First-principles data

cerium silver germanide CeAg2Ge2 (No. 139)
functional: DFT-r2SCAN
L*: 76
CIELAB a*: 1
CIELAB yellow-blue coordinate b*: 2
chroma (C*_ab): 3

thallium copper protactinium sulfide TlCuPaS3 (No. 63)
functional: DFT-r2SCAN
magnetic moment: 0.0 μ_B/atom

Fe1 O6 Se2 Tl2 (No. 12)
functional: r2SCAN+U+rVV10
hole DOS mass m_dh: 14 m_e
VB effective density of states at room temperature: 1.3e+21 cm⁻³
separation of the two highest valence bands in the VBM spin channel: 0.75 eV

Pt-Zn compound PtZn2 (No. 63)
functional: DFT-r2SCAN
absorption cross section per unit volume of a small sphere in water from 400 to 700 nm: 21 μm²/μm³
absorption cross section per unit volume of a small sphere in water from 700 to 1350 nm: 4.3 μm²/μm³